formula & theory & remark & d$_{min}$(Rh–Al), adsorbate Rh to surface Al [angstrom] & shortest adsorbate-surface Rh-Rh bond length [angstrom] & d$_{min}$(Cl–Al), adsorbate Cl to surface Al [angstrom] & d$_{min}$(Cl–Rh), adsorbate Cl to surface Rh [angstrom] & longest Rh–C bond in the adsorbed species [angstrom] & intra-adsorbate C–H bond length [angstrom] \\
\hline
Rh(C$_2$H$_4$)Cl$_2$ on the mixed aluminum/rhodium-terminated RhAl (110) surface & rev-vdW-DF2 & some starts fell apart, so it may be short-lived & 2.47 & 2.90 & 2.52 & 2.54 & 2.22 & 1.09 \\